First-principles data

CdMn4S5 (space group I4/m); r2SCAN, Reuss's bound at 300 K; bulk modulus in the Reuss approximation at room temperature from the r2SCAN meta-GGA: 79.3 GPa